DFT results

Formula	Space group	Functional	Calculated band gap [eV]
Sc3AsTe	P21/m	HSE	0.00